Q: What does r2SCAN give for an O atom (bonded to 2 In, 1 Ga and 1 Zn; 3.48 Å from the defect) at interstitial H (charge -1; as H on metal; nearest metals Zn at 1.6 Å, In at 1.8 Å, Ga at 2.5 Å, Zn at 3.0 Å and In at 3.2 Å) in InGaZnO4 (amorphous, quench rate = 270 K/ps) (remark: not checked against measurements; a learned potential made the glass; usually not the lowest form at this charge; without the cell's charged background, about 0.2 eV higher per unit of positive charge; with the core hole its sign may differ)?
A: The initial-state O 1s binding-energy shift (relative to its element's mean in the defect-free film) is -0.25 eV and the initial-state O 1s binding-energy shift (relative to the same atom without the defect) is -0.06 eV.

Task: estimate the optB88-vdW//r²SCAN+rVV10 result for the reaction Mo(PhEt)(PhEt·H)* + H2 → MoH(PhEt)(PhEt·H)* + H* (with that H on an atom that held the fragment) on amorphous SiO2 with 4.1 OH per nm², carrying the product of O-H* + Mo(PhEt)2 → O-Mo(PhEt)(PhEt·H)* (1.45 nm² cell) (remark: not checked against measurements; a lower path may exist; a structure isn't fully relaxed; one patch of a glass that a learned potential made; the precursor's own reaction is doubtful; the saddle covers only part of the step; the slab has a lower form).
Answer: activation barrier (from the adsorbed state) 1.04 eV and transition-state energy (relative to the separated reactants) 0.94 eV